First-principles data

* orthorhombic Rb3TaSe3Te (Cmc21): PBEsol theoretical VBM–CBM gap 1.8 eV
* tetragonal GeSc2Te4 (I-4m2): LDA theoretical VBM–CBM gap 0.2 eV